First-principles data

Crystal  Case  Theory  Remark  Result
4H-SiC (P63mc) with a substitutional Sn concentration of 1.3×10²¹/cm³ (2.78% of C lattice sites)  periodically repeated neutral dopants, h site coordinated by 4 Si, r2SCAN lattice constants of the pristine host, site symmetry 3m, no SOC  LAK on r2SCAN geometries  not checked against measurements; another form is close in energy, and other methods may prefer it  dopant scattering potential for electrons (rms matrix element times cell volume, between states 0.79 Å⁻¹ apart and 0.40 eV from the band edge) 86 eV Å³
amorphous Al₂O₃ with 7.2 OH/nm²  reaction O-H* + AlMe3 → O-AlMe2* + CH4 (AlMe3 = trimethylaluminium) at a full inhibitor layer of aniline (bound by aniline + OH* → C6H6N* + H2O; 4.5 per nm²), less one molecule per cell,, in-plane cell area 1.11 nm²  r2SCAN+rVV10  one patch of a glass that a learned potential made; the slab has a lower form  Bader charge of the reacting O atom at the transition state -1.59 e; Bader charge of the reacting H atom at the transition state 0.37 e; Bader charge of the reacting Al atom at the transition state 2.38 e; Bader charge of the reacting C atom at the transition state -0.64 e
amorphous SiO₂ dried to 1.4 free OH per nm², with strained Si atoms exposed  reaction RuO4 → RuO4* (with its Ru=O added across a bond of the surface's Si, which opens), cell footprint 1.45 nm², gas pressure set to 10 Pa  transition-state theory on rev-vdW-DF2//r2SCAN+rVV10  this method missed its lab check on sticking probabilities; no saddle was found; one patch of a glass that a learned potential made; the slab has a lower form  log10 of the forward rate per site in s⁻¹, ignoring the reverse reaction (250 °C) 4.2
the gas-phase reaction TaF4(NMe2) → TaHF4 + MeN=CH2  -  transition-state theory on r2SCAN-D4//PBE0-D3(BJ)  not checked against measurements; the saddle lies below the separated products  log10 of the high-pressure rate constant in s⁻¹ (200 °C) -7.4; log10 of the high-pressure rate constant in s⁻¹ (300 °C) -3.8; log10 of the high-pressure rate constant in s⁻¹ (400 °C) -1.3
amorphous indium gallium zinc oxide with an atomic ratio of In:Ga:Zn = 1:3:2  O atom (bonded to 1 In, 1 Ga and 2 Zn at 2.01 to 2.21 Å), pristine, quenched model 4  LAK on r2SCAN geometries  such values missed their lab check; a learned potential made the glass  quadrupole coupling C_Q of ¹⁷O -2.21 MHz
isolated neutral F–Au atom pair  lowest-lying state found, central collision (b = 0), energy in the centre-of-mass frame  scalar-relativistic MP2  not checked against measurements  distance of closest approach (at 1 eV) 1.506 Å; distance of closest approach (at 3 eV) 1.448 Å; distance of closest approach (at 10 eV) 1.326 Å; distance of closest approach (at 30 eV) 1.160 Å; distance of closest approach (at 100 eV) 0.936 Å; distance of closest approach (at 300 eV) 0.720 Å
MoS₂ nanosheet one layer thick, carrying 2.9 H adatoms per square nanometre  1.40 nm² slab cell  r2SCAN+rVV10  -  shift of the vacuum level from the unmodified surface (against the potential deep in the slab) -0.13 eV
the reaction BHOC(CH3)(CHC(CH3)(O))* → acac* + BH* on Ru(10-11)  acac: acetylacetonate  RPBE//rev-vdW-DF2  a lower path, on which other bonds change too, may exist; the barrier may be too low, as DFT didn't follow the whole path  activation barrier from the adsorbed reactant 1.06 eV